| formula | space group | case | method | remark | result |
|---|---|---|---|---|---|
| amorphous mixed oxide of indium, gallium and zinc in the atomic proportions 4:2:3 | - | Zn atom (with a share of the trapped electrons; neighbours O at 1.94, 2.11 and 2.11 Å; nearest metal Ga at 2.46 Å; 4.82 Å from the defect) at interstitial H (charge -1; as a hydroxyl; nearest metals In at 2.3 Å, In at 2.5 Å, Zn at 2.5 Å, In at 2.6 Å and In at 2.8 Å) | LAK ΔSCF on r2SCAN geometries | not checked against measurements; a learned potential made the glass; metals trap two of the electrons, and in HSE06 such forms are almost never as stable as charge +1; without the cell's charged background, about 0.2 eV higher per unit of positive charge | Zn 2p BE shift vs. mean Zn BE of the defect-free film 0.32 eV |
| a-InGaZnO$_4$ | - | Zn atom (neighbours O at 1.94, 1.95 and 2.02 Å; H at 1.66 Å; nearest metal Zn at 2.93 Å; 1.66 Å from the defect) at an O vacancy holding two H (charge 0; as two H on metals; the missing O was bonded to 3 In and 1 Zn; nearest metals In at 2.1 Å, In at 2.3 Å, Zn at 2.3 Å, In at 2.4 Å and Zn at 2.9 Å) | r2SCAN ΔSCF | not checked against measurements; a learned potential made the glass; includes a lasting rearrangement of the glass | Zn 2p BE shift vs. mean Zn BE of the defect-free film 0.16 eV |
| amorphous mixed oxide of indium, gallium and zinc in the atomic proportions 3:1:2 | - | Zn atom (neighbours O at 1.94, 1.96, 2.03, 2.18 and 2.48 Å; nearest metal In at 3.03 Å), defect-free, quenched sample 4 | HSE06 ΔSCF on r2SCAN geometries | not checked against measurements; a learned potential made the glass | Zn 2p BE shift vs. mean Zn BE of the defect-free film -0.14 eV |
| amorphous mixed oxide of indium, gallium and zinc in the atomic proportions 2:1:2 | - | metal atom (of those within 4 Å) whose 1s level changes most at an O vacancy (charge +2) | r2SCAN ΔSCF | not checked against measurements; a learned potential made the glass; without the cell's charged background, about 0.2 eV higher per unit of positive charge; some sites include a lasting rearrangement of the glass | lowest Zn 2p chemical shift from the mean zinc binding energy in the defect-free film (5 sites where the atom is zinc) -0.94 eV; Zn 2p core-level shift (CLS) from the mean Zn 2p BE of the defect-free film, maximum across the 5 sites that are Zn 0.49 eV |
| amorphous In-Ga-Zn oxide (In:Ga:Zn = 5:1:6) | - | Zn atom (neighbours O at 1.94, 1.97, 2.07 and 2.42 Å; H at 1.64 Å; nearest metal Zn at 2.93 Å; 1.64 Å from the defect) at an O vacancy holding one H (charge +1; as H on metal; the missing O was bonded to 1 In and 3 Zn; nearest metals Zn at 1.8 Å, In at 2.1 Å, Zn at 2.4 Å, Zn at 2.4 Å and In at 3.6 Å) | r2SCAN ΔSCF | not checked against measurements; a learned potential made the glass; without the cell's charged background, about 0.2 eV higher per unit of positive charge | Zn 2p BE shift vs. mean Zn BE of the defect-free film 0.07 eV |
| amorphous In-Zn oxide (In:Zn = 1:3) | - | Zn atom (neighbours O at 1.94, 1.94, 2.00 and 2.14 Å; nearest metal Zn at 2.90 Å; 3.81 Å from the defect) at interstitial H (charge +1; as a hydroxyl; nearest metals Zn at 2.3 Å, Zn at 2.4 Å, Zn at 2.4 Å, Zn at 2.6 Å and Zn at 2.6 Å) | HSE06 ΔSCF on r2SCAN geometries | not checked against measurements; a learned potential made the glass; without the cell's charged background, about 0.2 eV higher per unit of positive charge | Zn 2p BE shift vs. mean Zn BE of the defect-free film 0.32 eV |
| amorphous mixed oxide of indium, gallium and zinc in the atomic proportions 2:2:1 | - | Zn atom (neighbours O at 1.98, 1.99, 2.01, 2.06 and 2.27 Å; nearest metal Ga at 2.72 Å), defect-free, quenched sample 4 | r2SCAN ΔSCF | not checked against measurements; a learned potential made the glass | Zn 2p BE shift vs. mean Zn BE of the defect-free film -0.30 eV |
| amorphous indium-zinc oxide (5:1 In:Zn) | - | Zn atom (neighbours O at 1.89, 1.92, 2.00 and 2.01 Å; nearest metal In at 2.93 Å), defect-free, quenched sample 2 | HSE06 ΔSCF on r2SCAN geometries | not checked against measurements; a learned potential made the glass | Zn 2p BE shift vs. mean Zn BE of the defect-free film 0.00 eV |
| amorphous gallium-zinc oxide (2:1 Ga:Zn) | - | Zn atom (neighbours O at 1.82 and 1.92 Å; H at 1.58 Å; nearest metal Zn at 2.78 Å; 1.58 Å from the defect) at interstitial H (charge -1; as H on metal; nearest metals Zn at 1.6 Å, Zn at 1.7 Å, Zn at 2.4 Å, Zn at 2.8 Å and Ga at 3.5 Å) | LAK ΔSCF on r2SCAN geometries | not checked against measurements; a learned potential made the glass; usually not the lowest form at this charge; includes a lasting rearrangement of the glass; without the cell's charged background, about 0.2 eV higher per unit of positive charge | Zn 2p BE shift vs. mean Zn BE of the defect-free film 0.17 eV |
| amorphous mixed oxide of indium, gallium and zinc in the atomic proportions 1:1:2 | - | Zn atom (neighbours O at 2.03, 2.08, 2.18 and 2.20 Å; H at 1.68 Å; nearest metal Zn at 2.94 Å; 1.68 Å from the defect) at interstitial H (charge -1; as H on metal; nearest metals Zn at 1.7 Å, In at 2.1 Å, Zn at 2.3 Å, Ga at 2.6 Å and In at 3.2 Å) | LAK ΔSCF on r2SCAN geometries | not checked against measurements; a learned potential made the glass; usually not the lowest form at this charge; without the cell's charged background, about 0.2 eV higher per unit of positive charge | Zn 2p BE shift vs. mean Zn BE of the defect-free film -0.19 eV |
| amorphous indium-zinc oxide (1:5 In:Zn) | - | Zn atom (neighbours O at 1.93, 1.94, 2.00 and 2.05 Å; nearest metal Zn at 2.85 Å; 2.49 Å from the defect) at interstitial H (charge +1; as a hydroxyl; nearest metals Zn at 2.5 Å, Zn at 2.5 Å, Zn at 2.6 Å, Zn at 2.7 Å and Zn at 2.8 Å) | LAK ΔSCF on r2SCAN geometries | not checked against measurements; a learned potential made the glass; includes a lasting rearrangement of the glass; without the cell's charged background, about 0.2 eV higher per unit of positive charge | Zn 2p BE shift vs. mean Zn BE of the defect-free film 0.30 eV |
| amorphous mixed oxide of indium, gallium and zinc in the atomic proportions 1:1:4 | - | Zn atom (with a share of the trapped electrons; neighbours O at 1.99, 1.99 and 2.17 Å; nearest metal Ga at 2.51 Å; 1.54 Å from the defect) at an O vacancy (charge 0; the missing O was bonded to 1 Ga and 2 Zn; nearest metals Zn at 1.5 Å, Ga at 1.6 Å, Zn at 1.8 Å, Zn at 3.4 Å and In at 3.6 Å) | r2SCAN ΔSCF | not checked against measurements; a learned potential made the glass | Zn 2p BE shift vs. mean Zn BE of the defect-free film 0.17 eV |
| amorphous gallium-zinc oxide (1:5 Ga:Zn) | - | Zn atom (with a share of the trapped electrons; neighbours O at 1.95, 1.98 and 2.37 Å; nearest metal Zn at 2.41 Å; 2.38 Å from the defect) at interstitial H (charge -1; as a hydroxyl; nearest metals Zn at 2.4 Å, Zn at 2.4 Å, Zn at 2.6 Å, Zn at 2.6 Å and Zn at 2.7 Å) | r2SCAN ΔSCF | not checked against measurements; a learned potential made the glass; metals trap two of the electrons, and in HSE06 such forms are almost never as stable as charge +1; includes a lasting rearrangement of the glass; without the cell's charged background, about 0.2 eV higher per unit of positive charge | Zn 2p BE shift vs. mean Zn BE of the defect-free film -0.09 eV |
| wurtzite ZnO | P6$_3$mc | Zn-site vacancy ($\mathrm{V_{Zn}}$), charge -2, atom: Zn with 4 O at 1.88 to 2.02 Å, 3.2 Å from the defect | HSE06 ΔSCF on r2SCAN geometries | such values missed their lab check, which had only other elements | Zn 2p core-level shift (CLS) referenced to the ideal bulk crystal -1.05 eV |
| amorphous indium-zinc oxide (1:1 In:Zn) | - | Zn atom (neighbours O at 1.91, 1.93 and 2.04 Å; H at 1.70 Å; nearest metal Zn at 2.97 Å; 1.7 Å from the defect) at an O vacancy holding two H (charge +2; as one H on metal and a hydroxyl; the missing O was bonded to 3 In and 1 Zn; nearest metals Zn at 1.9 Å, In at 2.2 Å, In at 2.2 Å, In at 2.7 Å and Zn at 3.3 Å) | r2SCAN ΔSCF | not checked against measurements; a learned potential made the glass; the structure isn't a minimum in HSE06; without the cell's charged background, about 0.2 eV higher per unit of positive charge | Zn 2p BE shift vs. mean Zn BE of the defect-free film 0.44 eV |
| amorphous mixed oxide of indium, gallium and zinc in the atomic proportions 3:1:1 | - | Zn atom (neighbours O at 1.90, 1.97, 2.00, 2.17 and 2.40 Å; nearest metal Zn at 2.92 Å), defect-free, quenched sample 4 | HSE06 ΔSCF on r2SCAN geometries | not checked against measurements; a learned potential made the glass | Zn 2p BE shift vs. mean Zn BE of the defect-free film -0.33 eV |
| amorphous In-Ga-Zn oxide (In:Ga:Zn = 2:1:3) | - | Zn atom (neighbours O at 1.90, 1.98 and 1.98 Å; H at 1.76 Å; nearest metal Zn at 2.99 Å; 1.76 Å from the defect) at an O vacancy holding one H (charge -1; as H on metal; the missing O was bonded to 2 In and 2 Zn; nearest metals Zn at 1.9 Å, In at 1.9 Å, Zn at 2.3 Å, In at 2.6 Å and Zn at 3.7 Å) | LAK ΔSCF on r2SCAN geometries | not checked against measurements; a learned potential made the glass; it may ionize in a larger cell; metals trap two of the electrons, and in HSE06 such forms are almost never as stable as charge +1; without the cell's charged background, about 0.2 eV higher per unit of positive charge | Zn 2p BE shift vs. mean Zn BE of the defect-free film 0.46 eV |
| amorphous mixed oxide of indium, gallium and zinc in the atomic proportions 2:1:1 | - | Zn atom (neighbours O at 1.93, 2.00 and 2.02 Å; H at 1.70 Å; nearest metal Zn at 2.72 Å; 1.7 Å from the defect) at an O vacancy holding one H (charge -1; as H on metal; the missing O was bonded to 1 In, 1 Ga and 1 Zn; nearest metals Zn at 1.9 Å, In at 2.2 Å, Ga at 2.4 Å, Ga at 3.0 Å and Ga at 3.4 Å) | HSE06 ΔSCF on r2SCAN geometries | not checked against measurements; a learned potential made the glass; metals trap two of the electrons, and in HSE06 such forms are almost never as stable as charge +1; includes a lasting rearrangement of the glass; without the cell's charged background, about 0.2 eV higher per unit of positive charge | Zn 2p BE shift vs. mean Zn BE of the defect-free film 0.22 eV |
| model 2 of the amorphous SiO$_2$/amorphous InGaZnO$_4$ heterostructure | - | Zn atom (bonded to 4 O at 1.97 to 2.06 Å; 2.5 Å from the defect's centre; 2.1 Å into the amorphous InGaZnO4 from the interface) at interstitial H (charge +1; 0.1 Å into the amorphous InGaZnO4 from the interface) in a stack | HSE06 ΔSCF | atoms' shifts narrowly missed their lab check; one small model of the interface | Zn 2p core-level shift with respect to the mean binding energy in the interior of a-InGaZnO$_4$ without the defect 1.47 eV |
| amorphous Al2O3 on amorphous InGa3Zn2O8 | - | Zn atom (bonded to 4 O at 1.91 to 2.12 Å; 4.7 Å into the amorphous InGa3Zn2O8 from the interface) in a stack | HSE06 ΔSCF | atoms' shifts narrowly missed their lab check; one small model of the interface | Zn 2p core-level shift with respect to the mean binding energy in the a-InGa$_3$Zn$_2$O$_8$ interior -0.37 eV |
| amorphous mixed oxide of indium, gallium and zinc in the atomic proportions 1:3:6 | - | Zn atom (neighbours O at 1.96, 2.03, 2.21 and 2.27 Å; H at 1.63 Å; nearest metal Ga at 3.06 Å; 1.63 Å from the defect) at interstitial H (charge -1; as H on metal; nearest metals Zn at 1.6 Å, Zn at 1.7 Å, Ga at 2.3 Å, Zn at 2.8 Å and In at 3.1 Å) | LAK ΔSCF on r2SCAN geometries | not checked against measurements; a learned potential made the glass; usually not the lowest form at this charge; without the cell's charged background, about 0.2 eV higher per unit of positive charge | Zn 2p BE shift vs. mean Zn BE of the defect-free film -0.06 eV |
| amorphous indium-zinc oxide (2:1 In:Zn) | - | Zn atom (neighbours O at 1.98, 2.04, 2.06, 2.10 and 2.14 Å; nearest metal Zn at 2.85 Å; 2.65 Å from the defect) at interstitial H (charge +1; as a hydroxyl; nearest metals In at 2.6 Å, In at 2.6 Å, Zn at 2.7 Å, Zn at 2.8 Å and Zn at 3.0 Å) | r2SCAN ΔSCF | not checked against measurements; a learned potential made the glass; includes a lasting rearrangement of the glass; without the cell's charged background, about 0.2 eV higher per unit of positive charge | Zn 2p BE shift vs. mean Zn BE of the defect-free film -0.06 eV |
| diamond cubic Si | - | In-Zn pair ($\mathrm{In_{Si}}$–$\mathrm{Zn_{Si}}$), charge -1, atom: Zn with 3 Si at 2.32 Å and 1 In at 2.85 Å, part of the defect | r2SCAN ΔSCF | such values missed their lab check, which had only other elements; one k-point can split like atoms by about 0.3 eV | Zn 2p core-level binding energy shift relative to substitutional Zn on the Si site in charge state -2 1.04 eV; Zn 2p initial-state CLS vs. Zn_Si (q = -2) 0.85 eV; final-state contribution to the Zn 2p core-level shift relative to Zn on the Si site in charge state -2 0.19 eV |